crystal  symmetry  system  method  remark  surface energy per unit area [J/m2]
KPtO6I  P312  (11-20) surface, 10.4 Å film  r²SCAN+D3(BJ)-ATM  -  1.20
(101̄0)-oriented Zr₆SnBi₂ surface  P6̄2m  20.0 Å thick film  SOGGA  doubtful: it includes the strain energy of another functional's geometry  1.54
La5SnTe4  I4/m  (110) surface, 14.4 Å film  r²SCAN+SOC  doubtful: it includes the strain energy of another functional's geometry  0.62
(112̄0)-oriented LaHfAu₂Ga₂ surface  P6̄m2  4.4 Å thick film  DFT (PBEsol)  -  1.45
(0 0 1)-oriented Fe₃N₂ surface  Pnma  11.0 Å thick film  hybrid DFT (HSE06)  doubtful: it includes the strain energy of another functional's geometry  1.63
(112̄0)-oriented IrNi₂Sb₆ surface  P3̄1m  9.9 Å thick film  DFT (r2SCAN)  -  1.08
(1 0 0)-oriented ordered Hg₀.₆Zn₀.₄Te surface  C2  20.0 Å thick film  r²SCAN+D3(BJ)  -  0.55
(112̄0)-oriented Ge₂Si₇C surface  R3m  5.6 Å thick film  vdW-DF  doubtful: it includes the strain energy of another functional's geometry  1.01
(0 0 1)-oriented iron(II) niobate surface  C2/m  11.9 Å thick film  PET-OMat-S (machine-learned potential)  -  0.76
(1 1 1)-oriented vacancy-ordered double perovskite cesium hafnium bromide surface  -  18.7 Å thick film  HSE12s  doubtful: it includes the strain energy of another functional's geometry  0.05
(1 1 0)-oriented CaLaZnIn surface  F4̄3m  8.0 Å thick film  HISS  doubtful: it includes the strain energy of another functional's geometry  0.80
(112̄0)-oriented LaPbSbO₆ surface  P312  8.2 Å thick film  HISS  doubtful: it includes the strain energy of another functional's geometry  1.26
Ge2Si2C  Cm  (010) surface, 3.6 Å film  hybrid DFT (HSE06)  doubtful: it includes the strain energy of another functional's geometry  0.95
(1 0 1)-oriented V₆Ga₂C surface  I4/mmm  13.2 Å thick film  DFT (PBEsol)  -  2.53
(112̄0)-oriented CaScBi₂ surface  R3̄m  12.7 Å thick film  hybrid DFT (HSE06)  doubtful: it includes the strain energy of another functional's geometry  0.55
(1 0 0)-oriented TiMo₂Al₂ surface  P4/mbm  13.5 Å thick film  DFT-LDA  doubtful: it includes the strain energy of another functional's geometry  2.89